{"compound": "reaction Ti(N(CH3)2)4* → Ti(CH3NCH2)(N(CH3)2)3* + H* on Si-terminated C54-TiSi2(111)", "method": "harmonic transition-state theory on r²SCAN+rVV10//rev-vdW-DF2", "remark": "the same calculation in rev-vdW-DF2 missed its lab check on barriers; the barrier may be too low, as DFT didn't follow the whole path", "log10 of the forward rate coefficient in s⁻¹ at 200 °C": -0.4, "log10 of the forward rate coefficient in s⁻¹ at 300 °C": 1.8, "log10 of the forward rate coefficient in s⁻¹ at 400 °C": 3.3, "log10(k_rev/s⁻¹) at 300 °C, per site at unit coverages": 4.0, "log10 of the reactive sticking probability at 300 °C": -4.0}
{"compound": "*CH3OH + *O → *CH3O + *OH on Mo(110)", "method": "harmonic transition-state theory on optB88-vdW//rev-vdW-DF2", "remark": "the same calculation in rev-vdW-DF2 missed its lab check on barriers; a lower minimum lies just before the saddle", "base-10 logarithm of the per-site forward rate constant in s⁻¹ at 200 °C and unit coverages": 11.2, "base-10 logarithm of the per-site forward rate constant in s⁻¹ at 300 °C and unit coverages": 11.3, "base-10 logarithm of the per-site forward rate constant in s⁻¹ at 400 °C and unit coverages": 11.4}
{"compound": "the reaction PF2O* → PFO* + F* on Rh(211)", "method": "harmonic transition-state theory on rev-vdW-DF2", "remark": "this method missed its lab check on barriers", "log10 of the forward rate coefficient in s⁻¹ at 200 °C": 4.2, "log10 of the forward rate coefficient in s⁻¹ at 300 °C": 5.7, "log10 of the forward rate coefficient in s⁻¹ at 400 °C": 6.8, "log10(k_rev/s⁻¹) at 300 °C, per site at unit coverages": 4.7}
{"compound": "*CCHCH2CHC + *O → *CCHCHCHC + *OH on Ir(111)", "method": "harmonic transition-state theory on optB88-vdW//rev-vdW-DF2", "remark": "the same calculation in rev-vdW-DF2 missed its lab check on barriers; a much lower path may exist", "base-10 logarithm of the per-site forward rate constant in s⁻¹ at 200 °C and unit coverages": 0.9, "base-10 logarithm of the per-site forward rate constant in s⁻¹ at 300 °C and unit coverages": 3.1, "base-10 logarithm of the per-site forward rate constant in s⁻¹ at 400 °C and unit coverages": 4.6, "log10(k_rev/s⁻¹) at 300 °C, per site at unit coverages": 4.6}
{"compound": "reaction Ti(HN(CH3)2)N* → TiN* + HN(CH3)2* on N/Ti-terminated TiN(100)", "method": "harmonic transition-state theory on RPBE//rev-vdW-DF2", "log10 of the forward rate coefficient in s⁻¹ at 200 °C": 0.5, "log10 of the forward rate coefficient in s⁻¹ at 300 °C": 2.5, "log10 of the forward rate coefficient in s⁻¹ at 400 °C": 3.9, "log10(k_rev/s⁻¹) at 300 °C, per site at unit coverages": 8.7}
{"compound": "surface decomposition of CH3CC* to CH2CC* + H* on the Al termination of Al3Ta(110)", "method": "harmonic transition-state theory on RPBE//rev-vdW-DF2", "log10 of the forward rate coefficient in s⁻¹ at 200 °C": -2.6, "log10 of the forward rate coefficient in s⁻¹ at 300 °C": 0.0, "log10 of the forward rate coefficient in s⁻¹ at 400 °C": 1.9, "log10(k_rev/s⁻¹) at 300 °C, per site at unit coverages": 5.7}
{"compound": "surface decomposition of CH3CH(CH3)N* to CH3C(CH3)N* + H* on the Si termination of CoSi2(111)", "method": "harmonic transition-state theory on optB88-vdW//rev-vdW-DF2", "remark": "the same calculation in rev-vdW-DF2 missed its lab check on barriers", "log10 of the forward rate coefficient in s⁻¹ at 200 °C": 8.6, "log10 of the forward rate coefficient in s⁻¹ at 300 °C": 9.4, "log10 of the forward rate coefficient in s⁻¹ at 400 °C": 9.9, "log10(k_rev/s⁻¹) at 300 °C, per site at unit coverages": 3.2}
{"compound": "reaction Ni(acac)2* → Ni(acac)* + acac* on Si-terminated NiSi2(111)", "system": "acac: acetylacetonate", "method": "harmonic transition-state theory on RPBE//rev-vdW-DF2", "remark": "no saddle, and the path may rise further; the reactant is unbound in this method, so this means little", "log10 of the forward rate coefficient in s⁻¹ at 200 °C": 4.9, "log10 of the forward rate coefficient in s⁻¹ at 300 °C": 5.9, "log10 of the forward rate coefficient in s⁻¹ at 400 °C": 6.6}
{"compound": "decomposition of surface-bound C2H5 to surface-bound C2H4 and hydrogen adatom on Ru(10-11)", "method": "harmonic transition-state theory on r²SCAN+rVV10//rev-vdW-DF2", "remark": "the same calculation in rev-vdW-DF2 missed its lab check on barriers", "log10 of the forward rate coefficient in s⁻¹ at 200 °C": 11.7, "log10 of the forward rate coefficient in s⁻¹ at 300 °C": 11.9, "log10 of the forward rate coefficient in s⁻¹ at 400 °C": 12.0, "log10(k_rev/s⁻¹) at 300 °C, per site at unit coverages": 6.4}
{"compound": "*Al(C2H5)3 + *RuF5 → *Al(C2H5)3F + *RuF4 on Al-terminated RuAl(100)", "method": "harmonic transition-state theory on RPBE//rev-vdW-DF2", "remark": "a lower minimum lies just before the saddle; only an estimate, as no saddle converged; further bonds break past the saddle", "base-10 logarithm of the per-site forward rate constant in s⁻¹ at 200 °C and unit coverages": 10.2, "base-10 logarithm of the per-site forward rate constant in s⁻¹ at 300 °C and unit coverages": 10.8, "base-10 logarithm of the per-site forward rate constant in s⁻¹ at 400 °C and unit coverages": 11.2}
{"compound": "the reaction H2* + Cl* → HCl* + H* on Si-terminated ZrSi2(021) (axes c < a < b)", "method": "harmonic transition-state theory on RPBE//rev-vdW-DF2", "base-10 logarithm of the per-site forward rate constant in s⁻¹ at 200 °C and unit coverages": 0.3, "base-10 logarithm of the per-site forward rate constant in s⁻¹ at 300 °C and unit coverages": 2.6, "base-10 logarithm of the per-site forward rate constant in s⁻¹ at 400 °C and unit coverages": 4.2, "log10(k_rev/s⁻¹) at 300 °C, per site at unit coverages": 9.7}
{"compound": "CH2CH* dissociation to CH2C* + H* on the NiSi(111) surface exposing both Ni and Si", "method": "harmonic transition-state theory on r²SCAN+rVV10//rev-vdW-DF2", "remark": "the same calculation in rev-vdW-DF2 missed its lab check on barriers", "log10 of the forward rate coefficient in s⁻¹ at 200 °C": -7.5, "log10 of the forward rate coefficient in s⁻¹ at 300 °C": -3.8, "log10 of the forward rate coefficient in s⁻¹ at 400 °C": -1.2, "log10(k_rev/s⁻¹) at 300 °C, per site at unit coverages": -1.6}
{"compound": "ScCl3* dissociation to ScCl2* and Cl* on the Al/Sc-terminated Al3Sc(111) surface with 10.3 preadsorbed Sc atoms per nm²", "system": "periodic surface cell of 1.16 square nanometres", "method": "harmonic transition-state theory on r²SCAN+rVV10//rev-vdW-DF2", "remark": "the same calculation in rev-vdW-DF2 missed its lab check on clean surfaces' barriers; may include the slab's own magnetism; it may split as it lands; may be too fast, as any rise to the separated fragments isn't counted", "log10 of the forward rate coefficient in s⁻¹ at 200 °C": 8.2, "log10 of the forward rate coefficient in s⁻¹ at 300 °C": 9.0, "log10 of the forward rate coefficient in s⁻¹ at 400 °C": 9.5}
{"compound": "the reaction PF3* → PF2* + F* on Al/Rh-terminated RhAl(110)", "method": "harmonic transition-state theory on rev-vdW-DF2", "remark": "this method missed its lab check on barriers", "log10 of the forward rate coefficient in s⁻¹ at 200 °C": 3.8, "log10 of the forward rate coefficient in s⁻¹ at 300 °C": 5.5, "log10 of the forward rate coefficient in s⁻¹ at 400 °C": 6.7, "log10(k_rev/s⁻¹) at 300 °C, per site at unit coverages": 2.9, "log10 of the reactive sticking probability at 300 °C": 0.0}
{"compound": "elementary reaction Si2H6* → SiH3SiH2* + H* on Si-terminated MoSi2(112) (tetragonal phase) at a preadsorbed Si coverage of 16.9 nm⁻²", "system": "periodic surface cell of 1.24 square nanometres", "method": "harmonic transition-state theory on RPBE//rev-vdW-DF2", "remark": "the surface itself rearranges; the layer rearranges into a lower form than its reference; the layer has a lower arrangement that the search missed; counts from the reactant's rearranged layer; the reactant is unbound in this method, so this means little", "log10 of the forward rate coefficient in s⁻¹ at 200 °C": 7.9, "log10 of the forward rate coefficient in s⁻¹ at 300 °C": 8.7, "log10 of the forward rate coefficient in s⁻¹ at 400 °C": 9.2}
{"compound": "formation of MoO2(NH2)* and H* from MoO2(NH3)* on the Mo/N-terminated β-Mo2N(001) slab", "method": "harmonic transition-state theory on RPBE//rev-vdW-DF2", "log10 of the forward rate coefficient in s⁻¹ at 200 °C": -2.8, "log10 of the forward rate coefficient in s⁻¹ at 300 °C": -0.3, "log10 of the forward rate coefficient in s⁻¹ at 400 °C": 1.5, "log10(k_rev/s⁻¹) at 300 °C, per site at unit coverages": -1.5}